clean (0001) surface of ruthenium, surface Ru atom (bonded to 9 Ru, and to N of the adsorbate; 0.1 Å above the adsorbate-free surface's top heavy atom; one of 2 alike) beside intact adsorbed Hf(NMe2)4, 0.99 nm⁻² coverage
functional: r2SCAN ΔSCF on r2SCAN+rVV10 geometries
remark: its lab check passed, but had no case like this
binding energy E$_{b}$ of the ruthenium 3d5/2 level with respect to the Fermi energy after calibration to one experimental line: 279.78 eV
Ru 3d5/2 relative binding energy (substrate line set to zero): -0.21 eV
ΔBE_initial(Ru 3d5/2) vs. substrate peak: -0.22 eV
ΔBE_final(Ru 3d5/2) vs. substrate peak: 0.01 eV